Simulation summary

formula & symmetry & method & highest zone-centre vibration of the computed cell [cm⁻¹] & energy of mixing from Sb2Te3 and Bi2Te3 in the P-3m1 structure [meV/atom] \\
\hline
BiSb$_{3}$Te$_{6}$ & Cm, #8 & r2SCAN+D3(BJ) & 170.1 & 1.642 \\